harmonic transition-state theory on r2SCAN+rVV10//rev-vdW-DF2 gives the reaction MoOBr2* → MoBr2* + O* on Mo(111) (remark: the same calculation in rev-vdW-DF2 missed its lab check on barriers) a log10 of the forward rate constant in s⁻¹ at 200 °C of 7.2, a log10 of the forward rate constant in s⁻¹ at 300 °C of 8.3, a log10 of the forward rate constant in s⁻¹ at 400 °C of 9.0 and a 300 °C reverse rate constant per site at unit coverages, log10(k/s⁻¹) of 7.9. harmonic transition-state theory on r2SCAN+rVV10//rev-vdW-DF2 gives CH3NHC* → CH3NC* + H* on Ru(0001) (remark: the same calculation in rev-vdW-DF2 missed its lab check on barriers) a log10 of the forward rate constant in s⁻¹ at 200 °C of 2.8, a log10 of the forward rate constant in s⁻¹ at 300 °C of 4.7, a log10 of the forward rate constant in s⁻¹ at 400 °C of 6.0 and a 300 °C reverse rate constant per site at unit coverages, log10(k/s⁻¹) of 3.8.